Calculated properties

Formula & Space group & System & Theory & Remark & Result \\
\hline
3C-gallium phosphide & - & Zr substitutional on Ga (Zr_Ga), lowest-energy configuration for each charge state & r2SCAN & not checked against measurements & principal value of the isotropic elastic dipole tensor, P, for q = +1 and E_F = E_VBM (positive = expansive) 7.8 eV \\
diamond-cubic germanium & Fd-3m & substitutional Os impurity (Os_Ge), lowest-energy configuration for each charge state & HSE06 & - & diagonal component of the isotropic elastic dipole tensor, P_11 = P_22 = P_33 (charge state 0, positive for lattice expansion) -1.6 eV \\